Computed values

- shorted FeCAP made of (001)-oriented Pca21 Hf0.5Zr0.5O2 and W(110) electrodes, 8 cation planes thick, ordered alloy, bcc W strained to fit the film, abrupt single-domain model, polarization counted from cubic fluorite, with Mo in place of the metal of the electrode's first plane at its top interface, polarized away from the top interface, planes counted from the interface that the polarization points away from: r2SCAN+rVV10 (remark: not checked against measurements) layer-projected DOS at the Fermi energy, cation layer 7 0.0084 per eV per cation, layer-projected DOS at the Fermi energy, cation layer 8 0.21 per eV per cation